formula; symmetry; case; functional; remark; result
a-Al2O3 with a surface OH coverage of 7.2 per nm²; -; "reaction MoCl5 → MoCl4* + Cl* at a full inhibitor layer of pivalic acid (bound by tBuCOOH + OH* → C5H9O2* + H2O; 3.6 per nm²), less one molecule per cell,, 10 Pa gas pressure, 1.11 nm² cell"; transition-state theory on HSE06-D3(BJ)//r2SCAN+rVV10; "not checked against measurements; a surface atom is drawn up, over an unknown barrier; from a constrained structure, not a true saddle; in the adsorbed product the ligand only bridges to the surface; one patch of a glass that a learned potential made; other bonds change too; the constraint may raise the top; the slab has a lower form; with estimated vibrations"; log10(k_−1/s⁻¹) for the reverse step at 400 °C -4.6
a-In–Ga–Zn–O with cation ratio In:Ga:Zn = 1:1:2; -; "Ga atom (bonded to 5 O; 3.99 Å from the defect) at interstitial H (charge -1; as a hydroxyl; nearest metals Zn at 2.3 Å, Zn at 2.5 Å, Zn at 2.6 Å, In at 2.9 Å and Zn at 2.9 Å)"; r2SCAN; "such values missed their lab check; a learned potential made the glass; it may ionize in a larger cell; metals trap two of the electrons, and in HSE06 such forms are almost never as stable as charge +1; includes a lasting rearrangement of the glass"; "⁷¹Ga quadrupole coupling constant (C_Q) -22.3 MHz; electric-field-gradient (EFG) asymmetry η 0.63"
α-quartz SiO2; P3221; Re on Si's site, net spin 1 μB at charge 0 and 2 μB at charge -1, in a metastable form at charge -1; DD-r2SCAN; -; "E(0/-) - E_VBM 7.35 eV; E_CBM - E(0/-) 3.23 eV"
interstitial H in amorphous InGaZnO4 (cooled at 270 K/ps); -; charge +1, as a hydroxyl whose O is bonded to Ga at 1.87 Å, In at 2.14 Å, with the next O 1.55 Å from H; r2SCAN; "a learned potential made the glass; this method's wavenumbers just missed their lab check"; "ω(O-H), harmonic stretch 2617 1/cm; O-H bond length 1.022 Å; Bader charge of H 0.64 e"
gas-phase dissociative ionization e⁻ + Si(iBu)Cl2 → Si(iBu)Cl⁺ + Cl + 2 e⁻; -; -; PBE0-D3(BJ)//ωB97X-D3(BJ); not checked against measurements; thermodynamic threshold energy at 0 K 11.42 eV
bare Cu(111); -; "reaction [C2H5S]* + Ru(EtCp)2 → EtCp* + [C2H5S]Ru(EtCp) (Ru(EtCp)2 = bis(ethylcyclopentadienyl)ruthenium) at a full inhibitor layer of ethanethiol (bound by EtSH → C2H5S* + ½ H2; 6.1 per nm²), less one molecule per cell,, 1.48 nm² cell, gas at 10 Pa"; transition-state theory on r2SCAN+rVV10; "not checked against measurements; a lower path may exist; from a constrained structure, not a true saddle; with estimated vibrations"; "log10(ν / s⁻¹) of the reaction out of the adsorbed state at 250 °C 13.9; log10[k(250 °C)/s⁻¹] for the adsorbed precursor state reacting -23.2"
ruthenium; P63/mmc, #194; Ru-site Re at the energy barrier top for 1/3[1-100] shear on (0001); PBEsol on r2SCAN geometries; "not checked against measurements; the reference site may not be converged"; "segregation energy at the site closest to the fault plane (negative = bound) 0.043 eV; E_seg at the most stable site near the fault, negative for binding -0.043 eV"
bare Co(0001) surface; -; "reaction [C5H7O2]* + HfCl4 → Cl* + [C5H7O2]HfCl3* at a full inhibitor layer of acetylacetone (enol) (bound by Hacac → C5H7O2* + ½ H2; 2.7 per nm²), less one molecule per cell,, 10 Pa gas pressure, 1.47 nm² cell"; transition-state theory on optB88-vdW//r2SCAN+rVV10; "not checked against measurements; a higher saddle may lie on the way; from a constrained structure, not a true saddle; the product can fall back, so it assumes a further step that takes 1 s; with estimated vibrations"; "log10(r_net / s⁻¹) per site at 150 °C, competing reactions neglected 0.7; log10(r_net / s⁻¹) per site at 250 °C, competing reactions neglected 0.8; log10(r_net / s⁻¹) per site at 350 °C, competing reactions neglected 0.9"